DFT results

1. La$_{3}$Al$_{2}$RhO$_{9}$ (P$\bar{3}$m1, no. 164): r2SCAN shifted to the HSE06 gap onset of direct absorption at 1 per μm 4.11 eV, calculated onset above band gap 0.59 eV, onset of direct absorption at 10 per μm 4.91 eV, direct absorption at 589 nm 0.00 per μm, efficiency of an ideal solar cell 0.5 μm thick by direct absorption 0.0 %
2. AcZnSbO$_{5}$ (C2/c, no. 15): r2SCAN shifted to the HSE06 gap onset of direct absorption at 1 per μm 4.26 eV, calculated onset above band gap 0.24 eV, onset of direct absorption at 10 per μm 5.15 eV, direct absorption at 589 nm 0.00 per μm, efficiency of an ideal solar cell 0.5 μm thick by direct absorption 0.0 %
3. Ca3P4O13 (C2/c): r2SCAN shifted to the HSE06 gap onset of direct absorption at 1 per μm 7.99 eV, calculated onset above band gap 0.76 eV, onset of direct absorption at 10 per μm 8.70 eV, direct absorption at 589 nm 0.00 per μm, efficiency of an ideal solar cell 0.5 μm thick by direct absorption 0.0 %
4. Na$_{2}$Mo$_{2}$O$_{5}$(SeO$_{3}$)$_{2}$ (C2/c, no. 15): r2SCAN shifted to the HSE06 gap onset of direct absorption at 1 per μm 4.00 eV, calculated onset above band gap 0.08 eV, onset of direct absorption at 10 per μm 4.38 eV, direct absorption at 589 nm 0.00 per μm, efficiency of an ideal solar cell 0.5 μm thick by direct absorption 0.0 %